Calculated properties

1. ZnSn2Bi(11-20) surface [R3m, #160], 8.7 Å thick: LDA (remark: doubtful: it includes the strain energy of another functional's geometry) surface energy γ 0.5 J/m^2
2. Ba4CaAg(110) surface [P4/mmm, #123], 8.7 Å thick: WC (remark: doubtful: it includes the strain energy of another functional's geometry) surface energy γ 0.6 J/m^2